First-principles data

Crystal & Space group & Case & Theory & Remark & Result \\
\hline
IrCo$_2$NiGa$_4$(11$\bar{2}$0) slab & R$\bar{3}$m & 10.3-Å-thick slab & HSE06 hybrid DFT & doubtful: the cells may be in different spin or electronic states, so their differences needn't come from the stated change & density of states within about 0.2 eV of the Fermi level 0.259 states/eV per atom; spin polarisation near the Fermi level -5.27 % \\
SrCo$_2$Ga$_5$(100) slab & Immm & 4.0-Å-thick slab & HSE12 & - & density of states within about 0.2 eV of the Fermi level 0.315 states/eV per atom \\
Pt$_5$Cu & P4/mmm & - & r²SCAN+SOC & - & density of states within about 0.2 eV of the Fermi level 1.350 states/eV per atom \\
Mg$_5$Y(10$\bar{1}$0) slab & R32 & 6.4-Å-thick slab & r2SCAN meta-GGA & - & density of states within about 0.2 eV of the Fermi level 0.772 states/eV per atom \\
U$_2$O$_2$Te & I4/mmm & - & HISS & doubtful & density of states within about 0.2 eV of the Fermi level 0.806 states/eV per atom; spin polarisation near the Fermi level 98.30 % \\
Zr2Al3 & P4/m & (110) surface, 4.7 Å film & DFT (PBEsol) & - & density of states within about 0.2 eV of the Fermi level 1.038 states/eV per atom \\
Hf$_2$ZnN & - & (11$\bar{2}$0) thin film, about 10 Å thick, orientation given in the ordered crystal's axes, with magnesium in place of the outermost zinc & HSE06 hybrid DFT & - & density of states within about 0.2 eV of the Fermi level 0.351 states/eV per atom \\
Ba$_2$PtCu(11$\bar{2}$0) slab & R3m & 6.7-Å-thick slab & r²SCAN+SOC & - & density of states within about 0.2 eV of the Fermi level 0.659 states/eV per atom \\
Co$_3$CuAl$_2$(110) slab & P4mm & 7.9-Å-thick slab & DFT (PBEsol) & - & density of states within about 0.2 eV of the Fermi level 1.032 states/eV per atom; spin polarisation near the Fermi level -48.35 %; largest spin moment on one atom 1.395 μB \\
Mg$_4$IrCu$_2$ & R$\bar{3}$m & - & DFT (PBEsol) & - & density of states within about 0.2 eV of the Fermi level 0.432 states/eV per atom; shear modulus (Hill average) 31.86 GPa; Young's modulus (Hill average) 83.62 GPa; elastic constant C11 126.9 GPa; elastic constant C12 74.57 GPa; elastic constant C13 40.67 GPa \\
Mg2LaAs2 & P-3m1 & - & r2SCAN meta-GGA & - & density of states within about 0.2 eV of the Fermi level 0.363 states/eV per atom \\
MgZrZn$_2$ & - & (110) thin film, around 12 angstroms thick, outermost magnesium swapped out for hafnium & HSE06 hybrid DFT & - & density of states within about 0.2 eV of the Fermi level 0.499 states/eV per atom \\
Ti$_2$SnN(11$\bar{2}$0) slab & P6$_3$/mmc & 6.3-Å-thick slab & r2SCAN meta-GGA & - & density of states within about 0.2 eV of the Fermi level 0.468 states/eV per atom \\
AuAg(11$\bar{2}$0) slab & P$\bar{6}$m2 & 4.3-Å-thick slab & DFT (PBEsol) & - & density of states within about 0.2 eV of the Fermi level 0.268 states/eV per atom \\
Nb3W & R-3m & (0001) surface, 5.6 Å film & HSE06 hybrid DFT & doubtful & density of states within about 0.2 eV of the Fermi level 0.727 states/eV per atom \\
BaPt4Si4 & I4/m & (100) surface, 12.7 Å film & r²SCAN+SOC & - & density of states within about 0.2 eV of the Fermi level 0.340 states/eV per atom \\